Computed values

interstitial H in amorphous In-Ga oxide (In:Ga = 3:1), 180-atom sample no. 8, Fermi level at the conduction band minimum, against ½H2
functional: HSE
remark: a learned potential made the glass; the activation energy is too high, to judge by measurements
E_f + Em (lowest formation energy, long-range migration barrier), q = +1: -0.14 eV

Si, tellurium at a substitutional site paired with bismuth at a substitutional site (Te_Si–Bi_Si), charge 0, spin 1/2, about C3v symmetry, nucleus: Si with 3 Si at 2.33 to 2.34 Å and 1 Te at 2.58 Å, with the most spin, mean of 3 alike
functional: PBEsol on HSE06 geometries
remark: probably depends on the cell's size; the isotropic part lacks core polarization
Fermi-contact hyperfine coupling a for silicon-29: -7.10 MHz
A_dip(²⁹Si) (A∥ = A_iso + 2A_dip): -7.54 MHz

reaction Cr(CO)4(g) → Cr(CO)3(g) + CO(g)
functional: CCSD(T)//ωB97X-D3(BJ)
remark: not checked against measurements; some of this molecule's thresholds have a large triples correction; a ground state's spin is unsure
BDE at 0 K: 1.97 eV

cubic In2O3, boron substituting for indium (B_In), C2-symmetric In site, q = +3, 1 unpaired electron(s), off-centre B, no free-carrier scattering, 1×10²⁰ cm⁻³
functional: HSE06 (partly with r2SCAN force constants) + T-matrix and Boltzmann transport
remark: the same calculation in r2SCAN missed its lab check on dopants that give free carriers; the defect's scattering is probably a little low; leaves out scattering by the defect's spin or reorientation
avg. phonon-defect relaxation rate 1/τ_def (f = 0.5 THz): 0.15 ns⁻¹
avg. phonon-defect relaxation rate 1/τ_def (f = 1 THz): 2.5 ns⁻¹
avg. phonon-defect relaxation rate 1/τ_def (f = 1.5 THz): 14 ns⁻¹
avg. phonon-defect relaxation rate 1/τ_def (f = 2 THz): 51 ns⁻¹
avg. phonon-defect relaxation rate 1/τ_def (f = 3 THz): 150 ns⁻¹
avg. phonon-defect relaxation rate 1/τ_def (f = 4 THz): 130 ns⁻¹

W5Si3 in I4/mcm, W5Si3-type structure, in tension along [110], other stresses relaxed
functional: r²SCAN
elastic modulus E in the small-strain limit: 422 GPa

amorphous oxide of Ga and Zn in the atomic ratio 2:1, O atom (neighbours Ga at 1.87 Å (which has 4 O), Ga at 1.93 Å (3 O), Zn at 2.09 Å (5 O), Zn at 2.16 Å (4 O); 2.83 Å from the defect) at an O vacancy (charge +1; the missing O was bonded to 2 Ga and 1 Zn; nearest metals Ga at 1.9 Å, Zn at 2.2 Å, Ga at 2.7 Å, Ga at 3.1 Å and Ga at 3.3 Å)
functional: HSE06 on r2SCAN geometries
remark: not checked against measurements; a learned potential made the glass; this form is never the stable one in HSE06
¹⁷O a_iso: -71.1 MHz
¹⁷O hyperfine coupling Axx (smallest-magnitude principal value): -60.9 MHz
¹⁷O hyperfine tensor eigenvalue of second-largest magnitude: -61.4 MHz
¹⁷O hyperfine tensor eigenvalue of greatest magnitude: -91.0 MHz

sinoite (Si2N2O), interstitial vanadium diffusion, path: the lowest for long-range travel along one line, charge +2
functional: r²SCAN
remark: a rival form or path lies close; the supercell may bias an open shell's anisotropy; not checked against measurements
activation energy for migration under hydrostatic strain, volume change -1.5%: 0.810 eV
activation energy for migration under hydrostatic strain, volume change +1.5%: 0.606 eV
diffusion barrier at -2% equibiaxial strain in the (001) plane: 0.947 eV
diffusion barrier at +2% equibiaxial strain in the (001) plane: 0.516 eV
diffusion barrier under uniaxial [100] loading, strain -1%: 0.693 eV
diffusion barrier under uniaxial [100] loading, strain +1%: 0.715 eV

gas-phase ion-pair formation e⁻ + Si(NMe2)2 → Si(NMe2)⁻ + NMe2⁺ (rearranged) + e⁻
functional: B2GP-PLYP-D3(BJ)//ωB97X-D3(BJ)
remark: not checked against measurements; a ground state's spin is unsure
thermochemical onset at 0 K: 9.18 eV

dissociation of adsorbed cyclo[CH2CH2CH2CH2CH2] into adsorbed cyclo[CH2CH2CH2CH2CH] and adsorbed H on the Al-terminated D023 ZrAl3(110) slab
functional: rev-vdW-DF2
remark: not checked against measurements
reaction energy relative to isolated adsorbed species, without coadsorbate interactions: 0.19 eV

near-interface As vacancy in Al2O3/In0.5Ga0.5As(110), distance into In0.5Ga0.5As from interface 1 of 3.1 Å, interface 1 being the upper (110) face of In0.5Ga0.5As against Al2O3, neighbours 2 Ga + 2 In
functional: TASK
remark: one site in one model; shallow levels aren't counted; includes a wider rearrangement of the stack
stable defect charge at EF − EV = 0, with EV that of In0.5Ga0.5As: 1 e
thermodynamically stable charge state at EF = E_CBM in In0.5Ga0.5As: -1 e

InAlP2 in P-4m2, Li on Al's site
functional: HSE
(-/2-) defect level above the top of the valence band: 0.49 eV
(-/2-) defect level below the bottom of the conduction band: 1.78 eV

one adsorbed Pb atom on an W(100) substrate
functional: GGA-PBEsol
remark: the same calculation in r2SCAN+rVV10 missed its lab check on metal adatoms
adsorption energy referenced to the isolated gas-phase atom (negative if bound): -4.884 eV

gaseous ZnCl2(AsH3), name: (arsine)dichlorozinc
functional: binary-encounter-Bethe (BEB) theory on G0W0 levels//ωB97X-D3(BJ)
remark: not checked against measurements
ionization rate constant Kiz for Maxwellian electrons at Te = 2 eV: 3.4e-16 m³/s
ionization rate constant Kiz for Maxwellian electrons at Te = 3 eV: 3.1e-15 m³/s
ionization rate constant Kiz for Maxwellian electrons at Te = 5 eV: 2.1e-14 m³/s
ionization rate constant Kiz for Maxwellian electrons at Te = 10 eV: 1.1e-13 m³/s

hexagonal wurtzite GaN with 4.17% anion-site As doping, unstrained single-domain Ga48N46As2 supercell
functional: DFT-LDA
remark: not checked against measurements
33 component of the piezoelectric stress tensor e: 0.82 C m⁻²
31 component of the piezoelectric stress tensor e: -0.41 C m⁻²
15 component of the piezoelectric stress tensor e: -0.29 C m⁻²
e31,f piezoelectric coefficient of a substrate-clamped film: -0.61 C m⁻²

Cu2O in Pn-3m, copper vacancy paired with magnesium substituting for copper (V_Cu–Mg_Cu), charge 0, atom: O with 3 Cu at 1.86 Å and 1 Mg at 2.00 Å, 1.6 Å from the defect
functional: PBEsol ΔSCF on r2SCAN geometries
remark: such values missed their lab check
O 1s core-level shift relative to the perfect crystal: -0.42 eV

Ti2CN in I4_1/amd, interstitial cadmium (Cd_i), ordered phase of the alloy
functional: PBEsol on r2SCAN geometries
remark: not checked against measurements; it pushes an atom of N off its site
solution energy of Cd relative to bulk Cd: 11.58 eV

Re in P6_3/mmc, free-standing (10-11) slab, 1.9 nm thick,, 18-atomic-layer slab, Re termination on both sides, each cut 0.35 Å above the adjacent layer, 300 K, current ∥ [1-210]
functional: RPBE on rescaled r2SCAN geometries
remark: not checked against measurements
ballistic conductance per width G/W at -0.2 eV relative to the Fermi level: 23.9 G₀/nm
ballistic conductance per width G/W at -0.1 eV relative to the Fermi level: 24.5 G₀/nm
ballistic conductance per width G/W at +0.1 eV relative to the Fermi level: 23.6 G₀/nm
ballistic conductance per width G/W at +0.2 eV relative to the Fermi level: 24.5 G₀/nm

amorphous In-Ga-Zn-O (In:Ga:Zn = 1:3:6), O atom (neighbours Ga at 1.82 Å (which has 4 O), Zn at 1.92 Å (4 O), In at 2.15 Å (5 O); 2.73 Å from the defect) at an O vacancy with one H 2.3 Å away (charge -1; as H on metal; the missing O was bonded to 1 Ga and 3 Zn; the metals nearest to the vacant site are Ga at 1.5 Å, Zn at 1.7 Å, Zn at 1.7 Å, Zn at 2.6 Å and In at 3.4 Å)
functional: HSE06 ΔSCF on r2SCAN geometries
remark: not checked against measurements; a learned potential made the glass; metals trap two of the electrons, and in HSE06 such forms are almost never as stable as charge +1; without the cell's charged background, about 0.2 eV higher per unit of positive charge
O 1s XPS binding energy shift vs. the mean over O atoms in the defect-free film: -0.37 eV

amorphous Ga-Zn oxide (Ga:Zn = 1:2), Ga atom (bonded to 4 O; 3.21 Å from the defect) at an O vacancy (charge 0; the missing O was bonded to 1 Ga and 2 Zn; nearest metals Ga at 1.5 Å, Zn at 1.5 Å, Zn at 2.1 Å, Ga at 3.2 Å and Zn at 3.4 Å)
functional: r²SCAN
remark: such values missed their lab check; a learned potential made the glass; the sign means little, as η is near 1
⁷¹Ga quadrupolar coupling constant C_Q: 18.9 MHz
asymmetry parameter η of the electric field gradient tensor: 0.96

ZnO, zinc vacancy paired with sulfur substituting for oxygen (V_Zn–S_O), charge -2, Cs symmetry, further mode above the host's phonon bands: the 2nd highest of 3, largest on an O with 3 Zn as neighbours
functional: r²SCAN
harm. freq.: 634 cm⁻¹

hydroxylated rutile SnO2(110) with 4.7 terminal and 4.7 bridging OH per nm², Si atom (in SiH3; bonded to 3 H, and to O of the surface) of the adsorbed product of the step O-H* + SiH3(NiPr2) → O-SiH3* + HNiPr2, adsorbed at a surface density of 0.78 × 10¹⁴ per cm²
functional: PBEsol ΔSCF on r2SCAN+rVV10 geometries
remark: not checked against measurements; the product may have lower forms
Si 2p3/2 XPS chemical shift vs. the Si atom bonded to 3 H and N in the free SiH3(NiPr2) molecule: -0.43 eV

N on O's site near the interface of amorphous Al2O3 on amorphous InGa3Zn2O8, 0.2 Å into the amorphous InGa3Zn2O8 from interface 1, at a site bonded to 1 Al + 1 Ga + 1 Zn
functional: HSE
remark: one site in one model; not converged with the cell's size; this method missed its lab check
Hubbard U of the defect level, U_eff, with q = 0 as the middle charge state: 0.27 eV

HfZrO4 in Pc, tungsten substituting for hafnium paired with aluminum substituting for hafnium (W_Hf–Al_Hf), polar orthorhombic phase, Hf and Zr in alternate (001) planes, charge -2, spin 3/2, about C1 symmetry, nucleus: O with 2 Zr at 2.01 to 2.14 Å and 1 W at 2.07 Å, 2.07 Å from the atom with the most spin
functional: DD-PBE0 on HSE06 geometries
¹⁷O Fermi contact term: -2.72 MHz
anisotropic ¹⁷O hyperfine coupling constant b (A∥ = a + 2b): 1.91 MHz
net spin within the atom's Voronoi cell: 0.106 electrons

Ti_3 on hydroxylated α-Al2O3(0001) (15.3 bridging OH nm⁻²), lowest-energy isomer located, incl. any surface reaction
functional: rev-vdW-DF2
remark: the same calculation in r2SCAN+rVV10 missed its lab check; it reacts with the surface, and a lower structure may well be missing
energy per metal atom referenced to the bulk phase of the metal: -0.17 eV